First-principles data

Compound; Space group; System; Theory; Remark; Result
hydroxylated α-cristobalite SiO₂(101) with 4.9 single silanols per nm²; -; "reaction O-Hf(NEtMe)3* + Me2NNH2 → O-Hf(NEtMe)2(NHNMe2)* + HNEtMe (co-reactant's ligand exchange; following O-H* + Hf(NEtMe)4 → O-Hf(NEtMe)3* + HNEtMe; the grafted Hf is bonded to one O and one OH of the surface), surface supercell of 1.63 nm²"; RPBE//r2SCAN+rVV10; not checked against measurements; "precursor-state adsorption energy before reaction (negative = bound) -0.02 eV; E_rxn (separated products vs. separated reactants) 0.16 eV; energy change from the separated reactants to the separated products, at the energetically preferred site found -0.40 eV; reaction energy from separated reactants to adsorbed products, before desorption 1.41 eV; product desorption energy -1.25 eV"
wurtzite-structure AlN containing 8.33 at.% lithium and 8.33 at.% tantalum relative to total cations; -; fully relaxed, single Al₄₀Li₄Ta₄N₄₈ SQS; HSE06; this method missed its lab check; calculated VBM–CBM gap (counting any defect levels) 1.98 eV
Zr(Hf) substitutional point defect at the 180° domain wall with (010) wall plane in FE orthorhombic Pca2_1 Hf₀.₅Zr₀.₅O₂; -; with the tetragonal pattern reversed and the polar layers in register, which is locally Pbca, cations ordered in planes that alternate along c, at +1% biaxial strain across the polar axis, charge 0, defect at (0, 0, 0) of the non-polar parent's cell, one defect per 53 Å² of wall, wall moving with oxygen crossing the cation plane; HSE06 on r2SCAN+rVV10 geometries; not checked against measurements; "energy barrier for the domain wall to step through the defect in the easier direction 0.895 eV; barrier to the wall stepping through the defect in the less favorable direction 0.900 eV; overall barrier to wall passage through the defect, lower-barrier direction 0.900 eV; overall energy barrier for the domain wall to pass the defect, harder direction 0.901 eV; DW migration barrier, defect-free, same wall area 0.897 eV"
a single Cu adatom on Mo(110) with Zn in a quarter of its top layer; -; -; RPBE; "the same calculation in r2SCAN+rVV10 missed its lab check on metal adatoms; the added element's arrangement is assumed"; adatom binding energy relative to the free atom (negative = bound) -2.861 eV
loss of I⁻ from ZrCl₂I on gas-phase electron attachment to leave neutral ZrCl₂; -; -; CCSD(T)//ωB97X-D3(BJ); not checked against measurements; thermodynamic threshold energy at 0 K 0.83 eV
low-density a-InGaZnO₄ (ρ = 5.24 g/cm³); -; "O atom (bonded to 1 Ga and 3 Zn; 2.82 Å from the defect) at an O vacancy holding one H (charge -1; as H on metal; the missing O was bonded to 2 In and 2 Zn; nearest metals Zn at 2.1 Å, In at 2.2 Å, In at 2.3 Å, Zn at 2.3 Å and Ga at 3.4 Å)"; r2SCAN; "not checked against measurements; a learned potential made the glass; it may ionize in a larger cell; metals trap two of the electrons, and in HSE06 such forms are almost never as stable as charge +1; without the cell's charged background, about 0.2 eV higher per unit of positive charge; with the core hole its sign may differ"; "initial-state O 1s core-level shift (CLS) from the mean O binding energy in the defect-free film 0.04 eV; initial-state ΔBE(O 1s) vs. the same atom without the defect 0.03 eV"
hydroxylated monoclinic HfO2(-111), with 2.3 terminal OH and 2.3 bridging OH per nm²; -; reaction O-H* + SiMe3(NMe2) → O-SiMe3* + HNMe2 (SiMe3(NMe2) = (dimethylamino)trimethylsilane), 1.31 nm² cell, gas at 10 Pa; transition-state theory on rev-vdW-DF2//r2SCAN+rVV10; "this method missed its lab check on sticking probabilities; the reference surface relaxed to a lower form"; "log10 of the rate constant of the reverse reaction in s⁻¹ at 250 °C -0.6; log10 of the reactive sticking coefficient at 250 °C -6.9"
YPdGa2; Cmcm; r2SCAN structure, axes a < c < b; HSE06; -; "areal ballistic conductance for transport normal to the (001) plane 0.455 ×10¹⁵ S/m²; areal ballistic conductance for transport normal to the (100) plane 0.501 ×10¹⁵ S/m²; areal ballistic conductance for transport normal to the (010) plane 0.430 ×10¹⁵ S/m²; areal ballistic conductance for transport normal to the (110) plane 0.489 ×10¹⁵ S/m²; areal ballistic conductance for transport normal to the (101) plane 0.499 ×10¹⁵ S/m²; areal ballistic conductance for transport normal to the (011) plane 0.477 ×10¹⁵ S/m²"
niobium; Im3̄m, No. 229; H at a vacancy trap site, equilibrated vacancies, P_H₂ = 1 bar, provided no compound phase forms; PBEsol on rescaled r2SCAN geometries; not checked against measurements; "log10 of the hydrogen solubility (atoms per host atom) at 100 °C -29.3; log10 of the hydrogen solubility (atoms per host atom) at 400 °C -17.3; log10 of the hydrogen solubility (atoms per host atom) at 800 °C -11.7"
silver cluster containing 3 atoms, supported on ruthenium(0001); -; adsorbed without reacting with the surface; RPBE; "the same calculation in r2SCAN+rVV10 missed its lab check; the heaped form may be barely stable, or a saddle"; energy of the heaped or upright form less the flat-lying form 0.97 eV
amorphous gallium zinc oxide with an atomic Ga:Zn ratio of 2:1; -; "O atom (bonded to 2 Ga and 1 Zn; 3.70 Å from the defect) at interstitial H (charge +1; as a hydroxyl; nearest metals Zn at 2.3 Å, Ga at 2.4 Å, Zn at 2.6 Å, Zn at 2.8 Å and Ga at 3.1 Å)"; r2SCAN; "such values missed their lab check; a learned potential made the glass"; "¹⁷O quadrupole coupling constant (C_Q) 5.30 MHz; EFG asymmetry parameter η 0.73"
o-Hf₀.₅Zr₀.₅O₂ layer with TiN(111) contacts on both sides and a surplus of 5.6 O atoms per nm²; -; model's 4 Zr atoms bonded to six O in the orthorhombic Hf0.5Zr0.5O2 in a stack; PBEsol on r2SCAN geometries; "atoms' shifts narrowly missed their lab check; one small model of the interface; the oxide has a head-to-head domain wall; the shift's zero is unsure by a few tenths of an eV"; "mean initial-state Zr 3d binding-energy shift (relative to the mean line 3 to 5.5 Å from the metal in the orthorhombic Hf0.5Zr0.5O2) -0.20 eV; lowest initial-state Zr 3d binding-energy shift (relative to the mean line 3 to 5.5 Å from the metal in the orthorhombic Hf0.5Zr0.5O2) -0.37 eV; highest initial-state Zr 3d binding-energy shift (relative to the mean line 3 to 5.5 Å from the metal in the orthorhombic Hf0.5Zr0.5O2) -0.08 eV"
CuAu-ordered Ga₀.₅Al₀.₅As; P4̄m2, No. 115; point defect Ru_Ga, atomically ordered alloy; r2SCAN with HSE06 band edges; such peaks were too low in GaN; vertical emission energy for radiative electron capture by the +1 state 0.81 eV
aqueous conversion of [Ni(C2H3O2)(H2O)5]⁺ (octahedral, triplet, ligand bound by 1 carboxyl O) to [Ni(C2H3O2)(H2O)4]⁺ (octahedral, triplet, ligand bound by 2 carboxyl O); -; "balanced by liquid water; ligand, in any protonation state: acetate"; PBE0-D3(BJ)/SMD//B3LYP-D4 with no outer waters; not checked against measurements; ΔG°(25 °C) 5.3 kJ mol⁻¹
gas-phase reaction AsH2(tBu) + H2O → AsH(tBu)(OH) + H2; -; -; ωB97M-V//PBE0-D3(BJ); "not checked against measurements; the barrier from the reactants' complex may be much higher"; "one-step activation enthalpy at 298 K relative to the separated reactants 225.9 kJ mol⁻¹; one-step Gibbs free energy barrier at 298 K and 1 bar relative to the separated reactants 271 kJ mol⁻¹; one-step Gibbs free energy barrier at 500 K and 1 bar relative to the separated reactants 303 kJ mol⁻¹; one-step Gibbs free energy barrier at 700 K and 1 bar relative to the separated reactants 334 kJ mol⁻¹"
gas-phase dissociation dmp⁻ → (CH3)2NCH2CH2CH + H⁻; -; parent molecule: 3-dimethylaminopropyl radical; ωB97M-V//ωB97X-D3(BJ); "not checked against measurements; a ground state's spin is unsure"; D(0 K) 3.90 eV